First-principles data

Formula  Space group  Case  Method  Result
Zn3LiKO4  Cm  +1% biaxial strain in the (001) plane  SG4  electron effective mass 0.28 m_e
alpha-tantalum  -  -0.5% biaxial strain in the (111) plane  r2SCAN  density of states within about 0.2 eV of the Fermi level 1.273 states/eV per atom; mean Fermi velocity 6.163 10⁵ m/s; energy relative to the unstrained cell 0.755 meV/atom; mean in-plane stress, positive in tension -1.463 GPa
ordered Sn0.5Si2.5N4  F-43m  -  PBEsol  formation energy -0.91 eV/atom
InSb3S2Se2Te2  Cm  -  HSE06+D3(BJ)  calculated smallest direct gap 0.580 eV